Simulation summary

Q: What does HSE06+D3(BJ)//r2SCAN+rVV10 give for a 4-atom Ir cluster on CH3-terminated Si(111), with one CH3 per top-layer Si atom (unreacted adsorbed state) (remark: the same calculation in r2SCAN+rVV10 missed its lab check; the program warned about an electronic state)?
A: The energy of the heaped or upright form less the flat-lying form is -0.65 eV.

Q: What does r2SCAN on r2SCAN+rVV10 geometries give for Al in place of Hf paired with a vacancy of O at the 180° domain wall on (010) in polar orthorhombic (Pca21) HfO2 (with the tetragonal pattern kept and the polar layers in register, charge +1, defect at (0, 0, 0) and (-0.25, -0.25, -0.25) of the non-polar parent's cell, 3-fold O site, one defect per 53 Å² of wall, wall moving with oxygen staying in its cation tetrahedron) (remark: not checked against measurements)?
A: The barrier for the same area of wall without the defect is 0.282 eV.

Q: What does LAK on r2SCAN geometries give for an H atom (neighbours Ga at 1.65 Å (which has 3 O), Zn at 1.70 Å (3 O); nearest O at 2.52 and 2.75 Å) at an O vacancy holding two H (charge +2; as one H on metal and a hydroxyl; the missing O was bonded to 1 In, 1 Ga and 2 Zn; nearest metals Ga at 1.9 Å, Zn at 2.1 Å, Zn at 2.5 Å, In at 2.6 Å and Ga at 3.5 Å) in amorphous InGaZnO4 cooled from the melt at 3 K/ps (remark: such values missed their lab check, which had only other elements; a learned potential made the glass; includes a lasting rearrangement of the glass)?
A: The quadrupole coupling C_Q of ²H is 0.081 MHz and the field-gradient asymmetry η is 0.27.

Q: What does ωB97M-V//ωB97X-D3(BJ) give for the gas-phase dissociation AlH(NMe2)2⁻ → Al(NMe2)2 + H⁻ (remark: not checked against measurements; the ion is at best metastable)?
A: The dissociation energy at 0 K is 2.76 eV.

Q: What does B2GP-PLYP-D3(BJ)//ωB97X-D3(BJ) give for the polar dissociation of an isolated GaF2Cl molecule to GaF2⁺ and Cl⁻ by electron impact (remark: not checked against measurements)?
A: The thermochemical threshold energy at 0 K is 9.82 eV.

Q: What does r2SCAN meta-GGA give for layered hexagonal (held flat) GaN with Mg on 6.25% of the cation sites and compensating vacancies on 2.08% of the N sites (stress-free, one quasi-random Ga45Mg3N47 cell) (remark: not checked against measurements)?
A: The lattice constant a is 3.336 Å and the lattice constant c is 4.657 Å.

Q: What does rev-vdW-DF2 give for CH4* → CH3* + H* on the Al-terminated Al3Ti(110) surface (remark: not checked against measurements)?
A: The reaction energy (each species adsorbed separately) is 0.50 eV.

Task: estimate the r2SCAN meta-GGA result for polar Pca2₁ orthorhombic HfO2 (film orientation (111), biaxial strain -1%, switching mode uniform, path via tetragonal) (remark: the same calculation in r2SCAN+rVV10 missed its lab check; real films switch at far lower fields).
Answer: intrinsic coercive field from the path's steepest slope (forward) 17.9 MV/cm and intrinsic coercive field from the path's steepest slope (backward) 18.4 MV/cm

Task: estimate the r2SCAN meta-GGA result for an O–O defect pair (O_{i}–O_{i}) in 4H-SiC in P63mc, hexagonal (4H polytype, charge 0, on the C site with 4 Si at 1.88 to 1.90 Å, atom: O with 1 C at 1.40 Å and 1 Si at 1.74 Å, part of the defect).
Answer: Bader charge of O (ground state) -1.44 e

Q: What does DFT (PBEsol) give for a single-layer SnS sheet with the SnS-type lattice (at +2% strain along the zigzag axis with the other axis held, uniform polarization reversal at fixed lattice) (remark: not checked against measurements; rough)?
A: The barrier out of a deeper well on the path is 4.00 meV per 4-atom cell.

Task: estimate the PBEsol on r2SCAN geometries result for the nitrogen recoil atom in Si3N4 (β-Si3N4 structure, single trajectory of a PKA given 15.7 eV, initially on a threefold axis and coordinated by 3 Si, 182-atom supercell, T = 0 K, recoil direction [-0.17 -0.01 0.19 -1], 70° from the direction to a bonded neighbor, impact parameter 1.2 Å with the N atom 3.8 Å ahead) (remark: not checked against measurements).
Answer: energy stored in the relaxed damage 7.79 eV

Task: estimate the r2SCAN meta-GGA result for interstitial H near the interface of HfO2/SiO2 on Si(110) (2.3 Å into the amorphous HfO2 from interface 3, the second interface of SiO2 with HfO2, bonded to 1 O at charge +1, bonded to 3 Hf at charge -1, Fermi level at the VBM of Si, against H2 molecules) (remark: one site in one model; not checked against measurements).
Answer: formation energy (charge 0) 2.22 eV and formation energy (charge -1) 1.54 eV